Calculated properties

- reaction Al(N(CH3)2)F2* → Al(N(CH3)2)F* + F* on Al-terminated D023-ZrAl3(110): rev-vdW-DF2 Al-F distance in the transition state (breaking bond) 3.26 Å, magnitude of the transition state's imaginary frequency (rigid slab) 77 cm-1, net Bader charge on the adsorbate in the transition state -1.46 e, zero-point correction to the forward barrier -0.02 eV